Simulation summary

Task: estimate the r²SCAN+rVV10 result for Nb3C14Te6 (P3).
Answer: atomic volume 17.1 Å³ per atom

Q: What does r²SCAN give for Mg2CN2Cl2 (C2/m) (treated as non-magnetic)?
A: The atomic volume is 14.9 Å³ per atom.